Simulation summary

Compound & Space group & System & Theory & Average electron effective mass [m₀] \\
\hline
C10H6F6N2O2 & P-1 & at 2 GPa & r2SCAN+D3(BJ) & 1.90 \\
LiPbCoH6 & P3m1 & - & optB86b-vdW & 1.15 \\